We ran transition-state theory on rev-vdW-DF2//r²SCAN+rVV10 on the reaction Ru(PhEt)(Et-chd) → Ru(PhEt)* + Et-chd (Ru(PhEt)(Et-chd) = (1-ethyl-1,4-cyclohexadiene)(ethylbenzene)ruthenium) on AlN(0001) with θ(NH₂) = 0.75 and θ(NH₃) = 0.25 per top-layer Al atom (1.00 nm² supercell, gas pressure 10 Pa) (remark: this method missed its lab check on sticking probabilities; a lower path may exist; an upper limit; crowded by its periodic images; from a constrained structure, not a true saddle; the polar slab has an unscreened field; the product isn't quite the equation's; with estimated vibrations) and found that its log10 of the site-normalized net reaction rate in s⁻¹ at 150 °C, with competing channels neglected is -21.5, its log10 of the site-normalized net reaction rate in s⁻¹ at 250 °C, with competing channels neglected is -18.1, its log10 of the site-normalized net reaction rate in s⁻¹ at 350 °C, with competing channels neglected is -15.8 and its log10 of the site-normalized net reaction rate in s⁻¹ at 450 °C, with competing channels neglected is -14.1. We ran HSE06 on a manganese atom occupying a hafnium lattice site in monoclinic ZrHfO₄ in Pc (μ_tot(q = +1) = 2 μB, μ_tot(q = 0) = 3 μB) (remark: the spin is unsure; may be a broken-symmetry spin state; such energies were too low in their lab check) and found that its vertical emission energy for radiative capture of an electron by the defect in charge state +1 is 3.59 eV.